Calculated properties

Formula	Symmetry	System	Functional	Average volume per atom [Å^3/atom]
monoclinic ordered Si₁.₅Ge₁.₅N₄	Cc	-	PET-OMAD-S (machine-learned potential)	11.4
orthorhombic calcium selenate	Pmn2₁	-	r²SCAN	14.2
rhombohedral SrNi₂Cd intermetallic	R3̄m	-	r²SCAN	21.4
trigonal zinc titanium nitride	P3m1	-	GGA-PBEsol	10.4
hexagonal Na₂Zn₂GeSn	P6̄m2	-	PET-OMat-S (machine-learned potential)	21.1
triclinic W₈NbMo intermetallic	P1̄	-	HSE	15.9
orthorhombic ordered Hg₀.₅Cd₀.₅Se	Pmc2₁	-	OFR2	28.7
cubic HfTiMoCu intermetallic	F4̄3m	-	r2SCAN+rVV10	16.0
tetragonal Zr₈LiPdAg₂ intermetallic	I4/mmm	-	GGA-PBEsol	20.1
elpasolite Cs₂KInF₆	-	-	GGA-PBEsol	19.7
trigonal ordered Cd₀.₂Zn₀.₈Te	P3m1	under biaxial strain of +1% in the (0001) plane	bond-order (force field)	29.0
orthorhombic In₂Ga₃BN₆	Pmm2	-	r2SCAN+SOC	11.6